Computed values

thermal ALD of NiSi on Ni/Si-terminated NiSi(111) from Ni(iPr-amd)2, then SiH2I2, doses: 10 Pa for 2 s then 100 Pa for 10 s, with 5 s purges, iPr-amd: N,N'-diisopropylacetamidinate by a mean-field microkinetic model on optB88-vdW//rev-vdW-DF2 (worse than guessing on published processes) (remark: this model missed its lab check; growth from the precursor alone may be false; the precursor already loosens a ligand as it lands; the model has no sink for the precursor's carbon, so any that stays limits growth; some by-products' volatility is assumed; self-limited growth, with solid C favoured) => net Ni GPC at 400 °C 0.68 atoms/nm²